First-principles data

HSE06@PBE predicts that a two-dimensional (2D) nanosheet of trigonal MgBrI [P3m1, No. 156] (2-layer) has a computed smallest direct gap of 4.332 eV.